| compound | symmetry | functional | remark | excess enthalpy over a mechanical mixture of P-3m1 NiSe2 and P-3m1 PtSe2 [meV per atom] |
|---|---|---|---|---|
| Ni2PtSe6 | R-3 | LDA | doubtful: it includes the strain energy of another functional's geometry | 7.165 |